First-principles data

Within RPBE on r2SCAN geometries, Zn migration by the interstitial mechanism in TaN (P-62m) (remark: not checked against measurements; may not be converged with the cell's size) is found to have a formation energy of the highest transition state for Zn migration, referenced to bulk Zn of 10.16 eV.
A Mo atom (bonded to 6 F, and to O of the surface) of intact adsorbed MoF6 on hydroxylated β-Ga2O3(010), with 5.8 terminal OH and 5.8 bridging OH per nm² (coverage 0.73 per nm²) was studied in HSE06 ΔSCF on r2SCAN+rVV10 geometries (remark: not checked against measurements; at best metastable, as a reacted form is lower; a bond of the surface opens; less sure, as electrons probably drifted into a level that the hole pulls down; less sure for a transition metal in a compound), where its Mo 3d5/2 core-level shift with respect to Mo bound to 6 F atoms in gaseous MoF6 equals -3.61 eV.
Within r2SCAN+rVV10, a Pca2_1 Hf0.5Zr0.5O2 (011) slab in vacuum (8 cation layers) (polar axis c, Hf and Zr in alternate planes, with 1 × (3 O replaced by 2 N) on each face per 37 Å² cell) (remark: not checked against measurements; the bare film is only metastable) is found to have a shift in bulk-based ionization potential from the bare-slab value (averaged over both surfaces) of 0.45 eV.
SiI2CH3 adsorbed on Si-terminated Mo5Si3(110) was studied in rev-vdW-DF2 (remark: this method missed its lab check; some starts fell apart, so it may be short-lived), where its formation energy ΔE_f with respect to gaseous CH4, SiH4, HI and H2 equals -2.59 eV.
CdTe (F-43m) with Sb on 3.12% of the Te sites (4.5×10²⁰ cm⁻³) (periodic array of neutral dopants, at the undoped r2SCAN+rVV10 lattice, no spin-orbit coupling) was studied in LAK on r2SCAN geometries (remark: not checked against measurements), where its VBM energy of the doped crystal relative to the pristine VBM, after alignment at the host cores equals 0.155 eV, its fraction of spectral weight preserved at the valence band edge equals 81 %, its Sb character at the top of the valence band equals 15 %, its shift of the conduction band minimum on doping, referenced to the host atomic cores equals 0.056 eV, its spectral weight retained by the conduction band edge equals 99 % and its proportion of the CBM wavefunction residing on Sb equals 1.5 %.
An O atom (bonded to 2 Ga and 2 Zn; 2.97 Å from the defect) at interstitial H (charge -1; as H on metal; nearest metals Ga at 1.6 Å, Zn at 2.2 Å, Zn at 2.6 Å, Ga at 3.1 Å and Ga at 3.2 Å) in amorphous In-Ga-Zn oxide (In:Ga:Zn = 1:2:1) was studied in DFT-r2SCAN (remark: such values missed their lab check; a learned potential made the glass; usually not the lowest form at this charge; includes a lasting rearrangement of the glass), where its C_Q (e²qQ/h) of ¹⁷O equals 1.57 MHz and its asymmetry parameter η of the electric field gradient tensor equals 0.49.
A C atom (in CO; bonded to O, and to Ir of the surface) of the adsorbed product of the step Ni(CO)4 → Ni(CO)3* + CO* on pristine Ir(111) (coverage 0.98 per nm²) was studied in r2SCAN ΔSCF on r2SCAN+rVV10 geometries (remark: not checked against measurements; the product may have lower forms), where its C 1s BE shift (adsorbate-free surface WF added, ref. C bound to O and Ni in Ni(CO)4 gas) equals -2.34 eV, its initial-state part of the C 1s shift (relative to C bonded to O and Ni in gaseous Ni(CO)4, after adding the adsorbate-free surface's work function) equals 0.63 eV and its final-state (screening) part of the C 1s shift (relative to C bonded to O and Ni in gaseous Ni(CO)4, after adding the adsorbate-free surface's work function) equals -2.97 eV.
B_Ga–O_As in GaAs (gallium monoarsenide) (charge 0, spin 1/2, about C3v symmetry, nucleus: Ga with 4 As at 2.46 Å, 7.62 Å from the atom with the most spin, mean of 3 alike) was studied in DFT-HSE06 (remark: this charge is never the stable one; the isotropic part lacks core polarization), where its isotropic hf interaction constant a of ⁶⁹Ga equals 25.2 MHz and its anisotropic part (A∥ − a_iso)/2 of the ⁶⁹Ga hyperfine interaction equals 1.06 MHz.
Interstitial H (charge -1; 1.5 Å into the amorphous SiO2 from the interface; nearest its centre are H at 0.0 Å, Si at 1.5 Å and O at 2.4 Å) in a stack of amorphous HfO2 on amorphous SiO2 was studied in PBEsol on HSE06 geometries (remark: atoms' shifts narrowly missed their lab check; one small model of the interface), where its defect-induced chemical shift of the silicon 2p binding energy (initial state, one atom, lower-valued of 2 environments at 3.4 Å from the defect centre) equals -0.27 eV, its initial-state ΔBE(Si 2p) due to the defect (single atom, higher ΔBE of 2 site types 3.4 Å from defect center) equals -0.11 eV, its defect-induced initial-state O 1s CLS of a single atom at 3.4 Å from the centre of the defect equals -0.08 eV and its defect-induced initial-state Hf 4f CLS of a single atom at 3.4 Å from the centre of the defect equals -0.08 eV.
EtSH adsorbed on diamond(111), with one H on each top C atom (coverage 1.14 per nm², intact) was studied in r2SCAN+rVV10, where its net QTAIM charge of the adsorbate equals -0.02 e and its vacuum-level change caused by the adsorbate equals 0.23 eV.
H on O's site in a stack of amorphous HfO2 and amorphous SiO2 between TiN(001) electrodes with 1.7 more O per nm² (2.1 Å from the electrode's outer plane at interface 2 (with the amorphous SiO2), at a site bonded to 1 Si + 1 Ti, 8.6×10¹³ per cm²) was studied in DFT-PBEsol (remark: one site in one model), where its number of electrons transferred from the defect to the electrode (Bader) equals 0.49 and its net atomic charge of H from Bader analysis equals -0.68 e.
Within HISS, a regular Si atom (as a self-trapping site) near the interface of La-doped HfO2/SiO2 on Si(001) (2.0 Å into the amorphous SiO2 from interface 4, the lower (001) face of Si against SiO2, at a site bonded to 4 O, Fermi level at the VBM of Si) (remark: one site in one model; not checked against measurements) is found to have a formation energy from the neutral site as built, charge 0 of 0.00 eV.
The band of the bend of OH bonded to Si (mixed with the Si-O stretch of OH bonded to Si; motion of the slab's own bonds; 5 modes per cell) at the reacting site after the step Hf-O-H* + ZrCl4 → Hf-O-ZrCl3* + HCl (earlier: HfCl4 binds at O-H and loses Cl as HCl, then H2O replaces the grafted group's Cl with OH, releasing HCl (three times)) on α-cristobalite SiO2(101) slab bearing 4.9 single silanols (≡Si-OH) per square nanometer of surface (1.6 nm² cell) was studied in DFT-PBEsol (remark: not checked against measurements; the product may have lower forms), where its absolute IR intensity A per cell (E-field perpendicular to the surface) equals 230 km/mol.
Within r2SCAN+rVV10//rev-vdW-DF2, the surface reaction SiBr2(a) → SiBr(a) + Br(a) on the Si termination of NbSi2(10-12) in the presence of 15.6 preadsorbed Si atoms per nm² (1.53 nm² cell) (remark: the same calculation in rev-vdW-DF2 missed its lab check on clean surfaces' barriers; the layer has a lower arrangement that the search missed; the surface itself rearranges; the layer is metastable) is found to have an energy of the activated complex relative to the reactant in the gas phase of -2.49 eV and a transition-state energy relative to that on the clean surface, both referenced to the gas phase of -0.21 eV.
Within LAK on r2SCAN geometries, an O atom (bonded to 1 In and 3 Ga; to 1 In and 2 Ga without the defect; 2.97 Å from the defect) at interstitial H (charge -1; as a hydroxyl; nearest metals Ga at 2.3 Å, Ga at 2.5 Å, Ga at 2.6 Å, Ga at 2.7 Å and Ga at 2.9 Å) in non-crystalline In-Ga oxide of metal composition In:Ga = 1:5 (remark: such values missed their lab check; a learned potential made the glass; metals trap two of the electrons, and in HSE06 such forms are almost never as stable as charge +1; includes a lasting rearrangement of the glass) is found to have a C_Q (e²qQ/h) of ¹⁷O of 3.72 MHz.
Ta_In in InN (indium mononitride) (charge +2, no free-carrier scattering, 1e20 defects/cm³, averaged over directions) was studied in PBEsol (partly with r2SCAN force constants) + T-matrix and Boltzmann transport (remark: the same calculation in r2SCAN missed its lab check on dopants that give free carriers; from a small supercell, whose images affect the defect strongly; the host's gap nearly or wholly closes in this functional), where its κ_L (300 K, defect mass perturbation only) equals 79.2 W/(m·K).
Within DFT-r2SCAN, Zn_Zr in Zr (zirconium) (P6_3/mmc, #194) (remark: not checked against measurements) is found to have a solution energy of Zn relative to bulk Zn of -0.15 eV.
Within PBEsol on r2SCAN geometries, vacancy-assisted Ru migration in NiAl (nickel monoaluminide) (Pm-3m, #221) (starting from Ru on Al's site and a vacancy of Al, whose lowest pair has Ru moved to Ni's site) (remark: not checked against measurements; a lower, disordered structure isn't counted) is found to have an impurity–vacancy binding energy (positive if attractive) of 0.26 eV.
Within RPBE at r2SCAN's lattice, N_O–Zn_In in cubic diindium trioxide (charge +4, C1 symmetry, local vibrational mode: the highest of 4 found about its light atoms) (remark: its lab check passed, but had no case like this; the defect has a further local mode, which wasn't calculated) is found to have a harmonic vibrational frequency of 1277 cm-1.
Within optB88-vdW//rev-vdW-DF2, Al(CH3)2 adsorbed on the mixed aluminum/iridium-terminated (110) face of IrAl already covered with 9.8 fluorine atoms per square nanometer (1.02 nm² cell) (remark: the same calculation in rev-vdW-DF2 missed its lab check on clean surfaces; the surface itself rearranges; an adsorbed state may be short-lived; the layer has a lower arrangement that the search missed; the search may have missed a lower arrangement of the layer; may include a further rebuilding of the surface) is found to have a ΔE_f (vs. Al(s), CH4(g), H2(g)) of -1.77 eV.
Interstitial C next to a vacancy of Sc in ScSi (Cmcm) (in a hole beside the vacant site) was studied in DFT-PBEsol (remark: not checked against measurements; probably only metastable against splitting into two defects), where its formation energy relative to that of another arrangement of the same pair equals -0.10 eV, its formation energy relative to the most stable C site in the extreme Sc-rich limit, where a native defect has zero formation energy equals 6.12 eV, its formation energy relative to the most stable C site in the extreme Si-rich limit, where a native defect has zero formation energy equals 1.34 eV and its relative formation energy of C (most stable site = 0) at chemical potentials midway between the two limits equals 3.04 eV.
Within rev-vdW-DF2, an ordered monolayer of the phosphonic acid C6H6F9O3P (R-PO(OH)2 → RPO3H* + H*, R = 1H,1H,2H,2H-perfluorohexyl, H* on a surface anion) on bare wurtzite ZnO(10-10) (1.99 molecules per nm², 1 per cell) (remark: this kind of calculation missed its lab check; such changes were mostly too negative) is found to have a Φ_coated − Φ_uncoated (step in E_vac at zero band bending) of -0.18 eV.
RuCl2(CO) adsorbed on Al/Ru-terminated RuAl(110) was studied in rev-vdW-DF2 (remark: this method missed its lab check), where its E_f [Ru(s)/CH4(g)/H2O(g)/HCl(g)/H2(g) references] equals -0.63 eV.
perovskite-phase BaTiO3 with Na occupying 1 of the Ba sites and Nb occupying 1 of the Ti sites in 8 formula units (one quasi-random cell, stress-free, space group R3m, pseudocubic axes a ≤ b ≤ c, single domain at 0 K and fixed strain) was studied in r2SCAN+rVV10 with PBEsol's Born charges and ε∞ (remark: this method missed its lab check; the cell is polar, so this may be a frozen ferroelectric's response), where its lowest eigenvalue of ε(0) equals 50.8, its middle eigenvalue of the static dielectric tensor equals 87.6 and its static dielectric constant κ along the highest-permittivity principal axis equals 87.6.